Calculated properties

## BiCs7Te [Amm2, orthorhombic]
rev-vdW-DF2 results
volume: 63.3 Å³/atom

## Y2Si3O3N4 [P-421m, tetragonal]
r²SCAN results
theoretical band gap: 3.28 eV

## ZnTe–CdTe alloy (10% CdTe) doped with P to 10^19.3 cm⁻³, grown at 1000 °C, anion share 0.42 and a hydrogen partial pressure of 10^0 bar, with a post-growth anneal at 400 °C
Our DFT code (r2SCAN) results
log10 of the holes per cm³: 19.30
acceptor level: 0.0452 eV
log10 of the compensating charge per cm³: 13.48
supersaturation: -0.481 eV

## SnIn2Pd2Mg [R3m, rhombohedral]
LDA results
density: 7.93 g/cm³
states at Fermi level: 0.38 per eV per atom

## beta-YF3-type samarium fluoride
r²SCAN results
elongation of the equilibrium shape: 1.01
flatness of the equilibrium shape: 1.06
mean surface energy of the equilibrium shape: 0.72 J/m²
formation energy of a 5 nm particle: -4.412 eV per atom

## GaNiLu3 [C2/m, monoclinic]
r²SCAN results
density: 9.86 g/cm³
energy above competing phases: 40 meV/atom
cohesive energy: 4.55 eV/atom
states at Fermi level: 0.63 per eV per atom

## TiN: the TiN(001) surface with 1 Cl and 2 H added, and 1 N removed, structure 22668a
r²SCAN results
energy from the start: -3.61 eV

## Si: silicon with 2 C and 1 F added, structure cf98ac
r²SCAN results
energy from the start: -0.47 eV

## 4H-SiC, doped with 10^20.5 cm⁻³ Al, grown at 2200 °C with anion share 1 and 10^−4 bar of hydrogen, annealed at 1675 °C
HSE06 defect energies in mass action results
remark: hydrogen from H2 or its compound with the anion, whichever gives it the lower chemical potential
log10 of the holes per cm³: 19.75
log10 of the solubility per cm³: 20.30
supersaturation: 0.206 eV

## La3SnC [Pm-3m]
r²SCAN results
theoretical band gap: 0.00 eV

## Pt2Rh7Nb8Li2 [I4/mmm, tetragonal]
r2SCAN+rVV10 results
density: 10.63 g/cm³
energy above competing phases: 70 meV/atom
cohesive energy: 6.25 eV/atom
states at Fermi level: 0.75 per eV per atom

## ErHS [P4/nmm]
HSE06 results
remark: 4f levels left out
theoretical least direct gap: 0.94 eV

## LaNi2P2 [I4/mmm]
r²SCAN results
density: 6.59 g/cm³
energy above competing phases: 14 meV/atom
cohesive energy: 5.06 eV/atom
states at Fermi level: 0.61 per eV per atom

## Σ7(21-30) GB in Zr with co-segregated Be and Ni
PBE results
boundary energy: -0.366 J/m²
segregation energy: -1.29 eV per solute
segregation energy of the least bound solute: -1.17 eV
boundary expansion: 0.541 Å

## Ta3VB8 [P6/mmm]
r²SCAN results
volume: 8.9 Å³/atom

## Sn2PbO6 [P42/mnm, tetragonal], (110) surface
r2SCAN+rVV10 results
surface energy: 1.38 J/m2

## half-Heusler SnNiTh
r2SCAN+rVV10 results
net magnetic moment: 0.00 μB/atom

## Sc3Co2In4 [P-6]
r²SCAN results
density: 6.86 g/cm³
energy above competing phases: 14 meV/atom
cohesive energy: 3.86 eV/atom
states at Fermi level: 0.43 per eV per atom

## LiCuMgCl4 [Imma]
r2SCAN+rVV10 results
net magnetic moment: 0.00 μB/atom

## potassium scandium molybdate [P-3m1, trigonal]
HSE06 results
theoretical band gap: 5.18 eV

## InGeSbO6 [P312, trigonal]
r²SCAN results
net magnetic moment: 0.00 μB/atom

## magnesium-doped CuAlO2 with a dopant concentration of 10^20.7 cm⁻³, annealed at 550 °C after growth at 1100 °C, an anion share of 0.6, a copper share of 1 and a hydrogen partial pressure of 10^−0.5 bar
VASP (PBEsol) results
remark: hydrogen from H2 or its compound with the anion, whichever gives it the lower chemical potential; in holes, at the solubility limit
log10 of the doping limit per cm³: 20.71

## CdTi3Mg3C2 [R3m, rhombohedral], (0001) surface
PET-MAD, on a structure that it relaxed and DFT didn't results
adsorption energy of Cl by a learned potential, which relaxed the structure: -1.81 eV
adsorption energy of OH by a learned potential, which relaxed the structure: -1.73 eV
adsorption energy of Cl less that of OH by a learned potential, which relaxed the structure: -0.08 eV

## TbCo2In [Pmma], (001) surface
RPBE results
adsorption energy of CH3 by RPBE: 0.83 eV
adsorption energy of C by RPBE: 3.02 eV
adsorption energy of C less that of CH3 by RPBE: 2.19 eV